Calculations on the iron cobalt silicide Fe2CoSi (P-43m, #215) (transition: Curie) with r2SCAN linear response, Monte Carlo yield a TC (linear response) of 1237 K.
With r2SCAN linear response, Monte Carlo, we obtain for the rubidium iron palladium fluoride RbFePdF6 (F-43m, #216) a TC (linear response) of 551 K.